DFT results

| crystal | space group | method | anisotropy constant K in PBE [MJ/m³] | anisotropy energy per magnetic atom in PBE [meV] | orbital moment of the most magnetic atom in PBE [μB] |
|---|---|---|---|---|---|
| RhFeO₃ | R-3 | PBE with spin-orbit coupling in second variation | 0.94 | 0.301 | 0.051 |
| PtNi₃Mn₄ | P4/mmm | PBE with spin-orbit coupling in second variation | 1.61 | 0.150 | 0.021 |
| WMnKF₆ | R3 | PBE with spin-orbit coupling in second variation | 2.48 | 1.110 | 0.017 |
| Pd₆Mn₆Ge₅ | P-62m | PBE with spin-orbit coupling in second variation | 0.11 | 0.031 | 0.011 |